Computed values

According to WC, U$_2$Ni$_2$Sn (P4/mbm) has a density of states within about 0.4 eV of the Fermi level of 1.929 states/eV per atom, a spin polarisation near the Fermi level of 28.39 % and a largest spin moment on one atom of 0.643 μB.
According to N12, a (11-20) slab of CoAuSn$_4$ (R-3m) (slab thickness = 13.4 Å) has a density of states within about 0.2 eV of the Fermi level of 0.497 states/eV per atom.
According to r2SCAN meta-GGA, a neutral H interstitial in GeCr2VSe6 (R3) (40-atom cell) (remark: doubtful: the result may have an error that comes from the set-up or the analysis) has a largest spin moment on one atom of 3.053 μB.
At the mBEEF level, a neutral C vacancy (next to 3 Al and 3 Ta) in Al4Ta2C5 (C2/m) (33-atom cell) shows a density of states within about 0.4 eV of the Fermi level of 0.135 states/eV per atom.
According to SG4, V$_6$ZnHgN (I4/mmm) has a density of states within about 0.4 eV of the Fermi level of 0.956 states/eV per atom.
At the r2SCAN+rVV10 level, the (100) surface of Rb2MnHgCl6 (Fm-3m) (10.8 Å film) (remark: not the ground state) shows a net magnetic moment of 0.50 μB per atom.
According to SOGGA, HfZn$_8$ (I4/mmm) has a density of states within about 0.4 eV of the Fermi level of 0.353 states/eV per atom.
According to PET-OMat-S (machine-learned potential), La$_2$GaN$_3$ (C2/c) has a volume of 15.8 Å³ per atom.